First-principles data

initially clean amorphous Al$_{2}$O$_{3}$ with 5.4 O atoms per nm² each replaced by 2 Br, in-plane supercell area: 1.11 nm2; r²SCAN+rVV10 (remark: a rebuilt layer, which a real surface needn't reach; from a provisional projection; one patch of a glass that a learned potential made; the slab may be too thin); ICOHP before modification, averaged over the intact back bonds between O and lifted surface Al bound to 1 added Br: -5.91 eV; mean ICOHP after surface treatment for the intact aluminum–oxygen back bonds of a lifted surface Al attached to 1 added Br: -5.56 eV